the first transition state in the aqueous cleavage of the Si-H bond of Si(OSiH3)(SiH3)2-H (a cluster model of silicon's native oxide) by water (helped by NH3), 3 further explicit waters, etchant at 1 mol/L, associative path; at this point: Si-O forms and H transfer / ωB97M-V/SMD//B3LYP-D4 / Wiberg index of the scissile Si–H bond to the leaving group: 0.92 / charge of the central Si in Knizia's intrinsic atomic orbital scheme: 0.65 e / q_IAO(leaving H): -0.14 e / bond order (Wiberg) of the nascent Si–O bond: 0.22